Calculated properties

When the reaction HfCl4 → HfCl3* + Cl* at a full inhibitor layer of ethanol (bound by EtOH → C2H5O* + ½ H2; 4.7 per nm²) on bare copper(111) (1.48 nm² surface unit cell) is calculated with r2SCAN+rVV10 (remark: not checked against measurements; includes a rearrangement of the surface; the inhibitors move aside, over an unknown barrier; the top may be a constrained point on the way into the layer), the TS energy relative to separated reactants is -0.08 eV and the ΔETS, inhibited minus uninhibited surface, each at its best site is 1.03 eV.

When the reaction AcOH → OAc* + H* (by O-H scission; AcOH = acetic acid) on amorphous Al2O3 with 7.2 OH per nm² (1.11 nm² cell) is calculated with optB88-vdW//r2SCAN+rVV10 (remark: r2SCAN+rVV10 missed its lab check on barriers; one patch of a glass that a learned potential made; the slab has a lower form), the TS energy relative to separated reactants is -1.09 eV.

We ran r2SCAN+rVV10 on the reaction O-H* + Mo(PhEt)2 → O-Mo(PhEt)(PhEt·H)* (Mo(PhEt)2 = bis(ethylbenzene)molybdenum) on a-TiO2 (4.1 OH/nm²) (1.46 nm² surface unit cell) (remark: this method missed its lab check on barriers; a lower path may exist; a spin crossing wasn't calculated; a structure isn't fully relaxed; its electronic state is in doubt; one patch of a glass that a learned potential made; the path was followed in a higher electronic state) and found that its TS energy relative to separated reactants is -0.17 eV.

When the reaction [C4H9S]* + MoCp2H2 → H* + [C4H9S]MoH(C5H5)2 (MoCp2H2 = bis(cyclopentadienyl)dihydridomolybdenum) at a full inhibitor layer of butanethiol (bound by BuSH → C4H9S* + ½ H2; 5.9 per nm²) on bare Mo(110) (1.54 nm² cell) is calculated with r2SCAN+rVV10 (remark: not checked against measurements; a higher saddle may lie on the way; other bonds change too; the top may be a constrained point on the way into the layer), the TS energy relative to separated reactants is 4.87 eV.

When the reaction [C2F3O2]* + Ru(tmm)(CO)3 → [C2F3O2]Ru(tmm)(CO)2* + CO (Ru(tmm)(CO)3 = tricarbonyl(trimethylenemethane)ruthenium) at a full inhibitor layer of CF3COOH (bound by CF3COOH + NH2* → C2O2F3* + NH3; 3.4 per nm²) on amorphous Si3N4, surface groups: 4.3 NH2/nm² + 4.3 NH/nm² (1.16 nm² surface unit cell) is calculated with HSE06-D3(BJ)//r2SCAN+rVV10 (remark: not checked against measurements; an unconfirmed saddle; its edge-sharing tetrahedra may be unusually reactive; one patch of a glass that a learned potential made; the slab has a lower form), the TS energy relative to separated reactants is 1.37 eV and the barrier height measured from the adsorbed state is 1.81 eV.

We ran HSE06-D3(BJ)//r2SCAN+rVV10 on the reaction OH* + aniline → NHPh* + H2O on hydroxylated h-La2O3(0001) with 10.0 OH nm⁻² (1.20 nm² surface unit cell) (remark: r2SCAN+rVV10 missed its lab check on barriers; the slab has a lower form; the surface has many forms, and lower ones may exist) and found that its TS energy relative to separated reactants is -0.94 eV.

We ran r2SCAN+rVV10 on the reaction RuCpEt(CO)2 → C9H9O2Ru* + H* (by C-H scission; RuCpEt(CO)2 = dicarbonyl(cyclopentadienyl)(ethyl)ruthenium) at a full inhibitor layer of acetylacetone (enol) (bound by Hacac → C5H7O2* + ½ H2; 2.5 per nm²) on bare ruthenium(0001) (1.57 nm² surface unit cell) (remark: not checked against measurements; the inhibitors move aside, over an unknown barrier) and found that its TS energy relative to separated reactants is 0.65 eV, its barrier height measured from the adsorbed state is 1.46 eV, its ΔETS, inhibited minus uninhibited surface, each at its best site is 3.69 eV and its ΔE, separated reactants → adsorbed products is -0.01 eV.

When the reaction [C2H5O]* + HfCp(NMe2)3 → NMe2* + [C2H5O]Hf(C5H5)(NMe2)2 (HfCp(NMe2)3 = (cyclopentadienyl)tris(dimethylamido)hafnium) at a full inhibitor layer of ethanol (bound by EtOH + OH* → C2H5O* + H2O; 5.9 per nm²), less one molecule per cell, on a-HfO2 (6.7 OH/nm²) (1.19 nm² surface unit cell) is calculated with rev-vdW-DF2//r2SCAN+rVV10 (remark: not checked against measurements; a higher saddle may lie on the way; from a constrained structure, not a true saddle; one patch of a glass that a learned potential made; the constraint may raise the top), the TS energy relative to separated reactants is 2.38 eV and the barrier height measured from the adsorbed state is 3.17 eV.

We ran optB88-vdW//r2SCAN+rVV10 on the reaction Ru(tmm)(CO)3 → Ru(tmm)(CO)2* + CO (Ru(tmm)(CO)3 = tricarbonyl(trimethylenemethane)ruthenium) at a full inhibitor layer of (dimethylamino)trimethylsilane (bound by SiMe3(NMe2) + H* → SiC3H9* + C2H7N; 3.0 per nm²), less one molecule per cell, on hydroxylated monoclinic ZrO2(-111), with 4.5 bridging OH per nm² (1.33 nm² cell) (remark: not checked against measurements; an unconfirmed saddle) and found that its TS energy relative to separated reactants is 0.86 eV, its barrier height measured from the adsorbed state is 1.85 eV and its ΔETS, inhibited minus uninhibited surface, each at its best site is 0.23 eV.

We ran rev-vdW-DF2//r2SCAN+rVV10 on the reaction [C4H9O3P]H* + HfCl4 → [C4H9O3P]HfCl3* + HCl at a full inhibitor layer of butylphosphonic acid (bound by BuPO3H2 → PC4H10O3* + ½ H2; 5.6 per nm²), less one molecule per cell, on pristine (100) surface of TiN (1.78 nm² surface unit cell) (remark: not checked against measurements; an unconfirmed saddle) and found that its TS energy relative to separated reactants is 1.51 eV and its barrier height measured from the adsorbed state is 1.89 eV.

We ran rev-vdW-DF2//r2SCAN+rVV10 on the reaction [C2F3O2]* + HfCl4 → Cl* + [C2F3O2]HfCl3 at a full inhibitor layer of CF3COOH (bound by CF3COOH + OH* → C2O2F3* + H2O; 3.4 per nm²) on a-SiO2 (4.1 OH/nm²) (1.45 nm² surface unit cell) (remark: not checked against measurements; an unconfirmed saddle; one patch of a glass that a learned potential made; the slab has a lower form) and found that its TS energy relative to separated reactants is 0.69 eV and its barrier height measured from the adsorbed state is 1.22 eV.

We ran optB88-vdW//r2SCAN+rVV10 on the reaction O-[C3H9Si]* + Hf(NMe2)4 → O-Hf(NMe2)3* + [C3H9Si]NMe2 (Hf(NMe2)4 = tetrakis(dimethylamido)hafnium) at a full inhibitor layer of (dimethylamino)trimethylsilane (bound by SiMe3(NMe2) + H* → SiC3H9* + C2H7N; 3.9 per nm²) on a-Ta2O5 (4.7 OH/nm²) (1.27 nm² surface unit cell) (remark: not checked against measurements; from a constrained structure, not a true saddle; one patch of a glass that a learned potential made; the slab has a lower form) and found that its TS energy relative to separated reactants is 2.27 eV and its barrier height measured from the adsorbed state is 3.23 eV.

When the reaction [C3H7O]* + HfCl4 → Cl* + [C3H7O]HfCl3 at a full inhibitor layer of isopropanol (bound by iPrOH → C3H7O* + ½ H2; 4.0 per nm²) on bare W(110) (1.48 nm² cell) is calculated with optB88-vdW//r2SCAN+rVV10 (remark: not checked against measurements; a higher saddle may lie on the way; an unconfirmed saddle), the TS energy relative to separated reactants is 0.74 eV and the barrier height measured from the adsorbed state is 1.23 eV.

When the reaction Hf(NMe2)4 → Hf(NMe2)3* + NMe2* (Hf(NMe2)4 = tetrakis(dimethylamido)hafnium) at a full inhibitor layer of acetic acid (bound by AcOH + OH* → C2H3O2* + H2O; 5.6 per nm²) on Cu2O(100) with 5.6 bridging OH per nm² (a model of copper's native oxide) (1.43 nm² cell) is calculated with rev-vdW-DF2//r2SCAN+rVV10 (remark: not checked against measurements; a surface atom is drawn up, over an unknown barrier; from a constrained structure, not a true saddle; its electronic state is in doubt), the TS energy relative to separated reactants is 1.99 eV and the barrier height measured from the adsorbed state is 2.23 eV.

When the reaction [C6H5N]H* + Ru(EtCp)2 → [C6H5N]Ru(EtCp)* + EtCpH (Ru(EtCp)2 = bis(ethylcyclopentadienyl)ruthenium) at a full inhibitor layer of aniline (bound by aniline → C6H6N* + ½ H2; 3.4 per nm²) on bare WC(0001), ending in W (0.88 nm² surface unit cell) is calculated with rev-vdW-DF2//r2SCAN+rVV10 (remark: not checked against measurements), the TS energy relative to separated reactants is 1.13 eV, the ΔE, separated reactants → adsorbed products is 0.47 eV and the ΔE_rxn (separated reactants → separated products) is 1.90 eV.

When the reaction [C4H9S]* + MoCl5 → Cl* + [C4H9S]MoCl4 at a full inhibitor layer of butanethiol (bound by BuSH + OH* → C4H9S* + H2O; 5.7 per nm²), less one molecule per cell, on native cobalt oxide, modelled as wurtzite CoO(0001) with 5.7 bridging OH/nm² (1.40 nm² surface unit cell) is calculated with r2SCAN+rVV10 (remark: not checked against measurements; from a constrained structure, not a true saddle; its electronic state is in doubt; the top may be a constrained point on the way into the layer), the TS energy relative to separated reactants is -0.04 eV.

When the reaction Si-N + H2S → Si-SH + H-N of one molecule with one Si-N bond in a-SiN:H with 20 at.% H (Si44N62H26 model) (one representative bond, length 1.77 Å, reacting Si center with 1 H and 3 N neighbors, departing N with 3 Si at 106° and 126° relative to the bond) is calculated with r2SCAN+rVV10 (remark: barely checked against measurements; the glass is a bond-switching model; other bonds change too; probably about 0.2 eV too low, to judge by coupled cluster on molecules; the highest of 2 saddles; a higher saddle may lie on the way), the transition-state energy relative to the gas-phase molecule and pristine glass is 2.29 eV and the activation energy relative to the molecule's lowest-energy state next to the bond is 0.97 eV.

When the reaction [C4H9O3P]H* + Ru(EtCp)2 → [C4H9O3P]Ru(EtCp)* + EtCpH (Ru(EtCp)2 = bis(ethylcyclopentadienyl)ruthenium) at a full inhibitor layer of butylphosphonic acid (bound by BuPO3H2 + H* → PC4H10O3* + H2; 5.1 per nm²), less one molecule per cell, on Si(100) (2×1) reconstructed surface with every dimer atom capped by one H (1.18 nm² surface unit cell) is calculated with r2SCAN+rVV10 (remark: not checked against measurements; a higher saddle may lie on the way), the TS energy relative to separated reactants is 3.24 eV and the barrier height measured from the adsorbed state is 4.01 eV.

When the reaction In-O + H2O → In-OH + H-O of one molecule with one In-O bond in amorphous-phase In2O3 (single reaction site chosen for low ETS and low E_product, 2.07 Å bond, first shell of attacked In: 5 O, of leaving O: 3 In, θ at O = 90° and 143° relative to the bond) is calculated with PBE0-D3(BJ) on r2SCAN+rVV10 geometries (remark: barely checked against measurements; a learned potential made the glass; other bonds change too; probably about 0.2 eV too low, to judge by coupled cluster on molecules; the search is unsure in glasses with a metal; the attacked bond doesn't fully break; a higher saddle may lie on the way), the transition-state energy relative to the gas-phase molecule and pristine glass is 0.27 eV.

When the reaction Si-CH3 + NH3 → Si-NH2 + CH4 of one molecule with one Si-CH3 bond in hydrogenated amorphous SiC with 42 atomic percent hydrogen (simulated as Si40C44H60) (at one 1.86 Å bond picked for a low product, with the attacked Si bonded to 4 C, and the leaving C to 3 H and 1 Si at angles of 107°, 113° and 114° to the bond) is calculated with r2SCAN+rVV10 (remark: barely checked against measurements; the glass is a bond-switching model; probably about 0.2 eV too low, to judge by coupled cluster on molecules), the transition-state energy relative to the gas-phase molecule and pristine glass is 2.94 eV and the activation energy relative to the molecule's lowest-energy state next to the bond is 2.55 eV.

We ran rev-vdW-DF2//r2SCAN+rVV10 on the reaction MoO2Cl2 → MoO2Cl* + Cl* on ZnO(0001) (wurtzite, hydroxylated, bridging OH 5.6/nm²) (1.08 nm² surface unit cell) (remark: r2SCAN+rVV10 missed its lab check on barriers; a higher saddle may lie on the way; a lower path may exist; other bonds change too; the polar slab has an unscreened field) and found that its TS energy relative to separated reactants is -2.95 eV.